Crystal & Space group & measured & Theory & Result \\
\hline
BiInTi$_4$ & Cmmm & - & DFT (r2SCAN) & max. atomic-sphere spin moment m$_s$ 0.67 μ_B \\
CdAg$_2$F$_6$ & P-1 & - & DFT (r2SCAN) & cohesion energy 3.01 eV/atom; calculated density 6.04 g/cm^3 \\
La$_2$VAgN & P4/mmm & - & DFT (r2SCAN) & occupation n_5d per La atom 2.1; centroid of the occupied La 5d PDOS (E$_F$ = 0) -1.88 eV; occupation n_4f per La atom 0.2; centroid of the occupied La 4f PDOS (E$_F$ = 0) -1.96 eV; occupation n_3d per V atom 3.6; centroid of the occupied V 3d PDOS (E$_F$ = 0) -1.64 eV \\
BaAgCsBr$_4$ & P2$_1$/m & - & r2SCAN+rVV10 & m$_h$* (∥ b) 0.57 m₀; effective mass of holes at 2° to the bc-plane normal 12 m₀; hole effective mass m$_h$* at 2° from [001] 23 m₀ \\
Zr$_2$PbO$_2$ & I4/mmm & - & DFT (r2SCAN) & reflectance at 450 nm 46 %; reflectance at 550 nm 36 %; reflectance at 633 nm 32 %; reflectance at 650 nm 31 % \\
K2Cu2GeS4 & P2/c & K2Cu2GeS4 (monoclinic): band gap = 2.3 eV (single crystal) & hybrid DFT (HSE06) & calculated band gap 2.61 eV \\
ordered Mg$_2$In$_{2.5}$Al$_{0.5}$ & P4/m & - & DFT (r2SCAN) & C$_{16}$ 2.0 GPa \\
InCoLa$_3$ & P6$_3$/mmc & - & DFT (r2SCAN) & bare plasma frequency ω$_{pl}$ 2.80 eV; r.m.s. Fermi speed 3.46 ×10⁵ m/s; λ × ρ$_0$ 22.9 ×10⁻¹⁶ Ω m²; minimum plasma energy ħω_p 2.33 eV; Drude plasma energy (maximum over directions) 3.57 eV; best-axis ρλ 14.8 ×10⁻¹⁶ Ω m² \\
RhWTa$_6$ & I4/mmm & - & DFT (r2SCAN) & enthalpy of formation -0.20 eV/atom \\
Ru$_4$LaB$_4$ & P4$_2$/n & - & DFT (r2SCAN) & occupation n_5d per La atom 2.0; centroid of the occupied La 5d PDOS (E$_F$ = 0) -2.85 eV; occupation n_4f per La atom 0.2; centroid of the occupied La 4f PDOS (E$_F$ = 0) -1.86 eV; occupation n_4d per Ru atom 7.1; centroid of the occupied Ru 4d PDOS (E$_F$ = 0) -2.95 eV \\
CsTl2AcBr6 & R3 & - & hybrid DFT (HSE06) & calculated smallest direct band-gap energy E$_g$,dir 4.87 eV; bandgap calculated with spin–orbit coupling (SOC) 4.15 eV; calculated lowest direct bandgap including spin-orbit interaction 4.25 eV \\
MgCeNa$_2$Se$_4$ & P2/m & - & r2SCAN+rVV10 & DOS effective mass m$_d$* of the conduction band 38 m₀; effective density of states in the conduction band at 300 K 5.9e+21 per cm³; E$_{CB2}$ − E$_{CB1}$ 0.00 eV; effective mass of a hole (m*$_h$) 1.9 m₀; DOS effective mass m*$_{DOS}$ (holes) 5.1 m₀; N$_v$ at 300 K 2.9e+20 per cm³ \\